Computed values

(110)-oriented Ru2Ti3 surface [No. 123], film 8.6 angstroms in thickness
functional: vdW-DF2
density of states within about 0.2 eV of the Fermi level: 0.843 states/eV per atom

Nb3Ti7, slab model of the (100) surface, approximately 13 Å thick, indexed in the unit cell of the ordered structure
functional: HSE06 hybrid DFT
density of states within about 0.2 eV of the Fermi level: 1.006 states/eV per atom

(110)-oriented AlGa2Ni3 surface [No. 123], film 4.0 angstroms in thickness
functional: DFT (PBEsol)
remark: doubtful
density of states within about 0.2 eV of the Fermi level: 0.653 states/eV per atom

(110)-oriented Co5Fe surface [No. 123], film 10.4 angstroms in thickness
functional: DFT (PBEsol)
density of states within about 0.2 eV of the Fermi level: 1.156 states/eV per atom
spin polarisation near the Fermi level: -65.81 %
largest spin moment on one atom: 2.899 μB